Simulation summary

r2SCAN predicts that EuInGe2O7 (C2) has a net magnetic moment of 0.5 μB per atom.
r²SCAN+U predicts that Ba3YFe2O9 (#156) has a net magnetic moment of 0.3 μB per atom.
r2SCAN gives MnPt2Ga2 (#59) a net magnetic moment of 0.9 μB per atom.
r2SCAN gives UAsP (#129) a net magnetic moment of 0.0 μB per atom.
r2SCAN gives Cr2CoRh9 (#123) a net magnetic moment of 0.0 μB per atom.
r2SCAN predicts that Ti4VGa3 (I4/mcm) has a net magnetic moment of 0.3 μB per atom.
r2SCAN gives Eu4Mg4Fe3H22 (#215) a net magnetic moment of 0.8 μB per atom.
r²SCAN+U gives Fe2(O2)F5 (Imma) a net magnetic moment of 0.1 μB per atom.
r2SCAN predicts that Cu2CrS4 (#74) has a net magnetic moment of 0.0 μB per atom.
r2SCAN gives Hf2Co2Zn3 (#12) a net magnetic moment of 0.0 μB per atom.
r2SCAN gives CsPtF6 (#166) a net magnetic moment of 0.1 μB per atom.
r²SCAN+U predicts that CaCoP4O12 (#15) has a net magnetic moment of 0.0 μB per atom.
r²SCAN+rVV10 gives Pb2LaUS6 (R3) a net magnetic moment of 0.0 μB per atom.
r²SCAN+U predicts that K2MgNiF6 (P4/mmm) has a net magnetic moment of 0.0 μB per atom.
r2SCAN predicts that Fe4Ni15Ge (P4/mmm) has a net magnetic moment of 1.1 μB per atom.
r2SCAN gives CaLa2Zn2 (#63) a net magnetic moment of 0.0 μB per atom.
r2SCAN predicts that BaNpO2(PO4)·H2O (#14) has a net magnetic moment of 0.0 μB per atom.
r2SCAN gives Fe2RhAu (#123) a net magnetic moment of 1.8 μB per atom.
r2SCAN predicts that Co2PS3 (#4) has a net magnetic moment of 0.2 μB per atom.
r²SCAN+U+rVV10 gives Ag2MnBr5 (#8) a net magnetic moment of 0.0 μB per atom.
r2SCAN predicts that RbTiVS4 (#8) has a net magnetic moment of 0.0 μB per atom.
r²SCAN+U gives Li4AlCr3O8 (#2) a net magnetic moment of 0.0 μB per atom.
r2SCAN predicts that VWCr2 (#225) has a net magnetic moment of 0.2 μB per atom.
r2SCAN gives V3Fe (#225) a net magnetic moment of 0.2 μB per atom.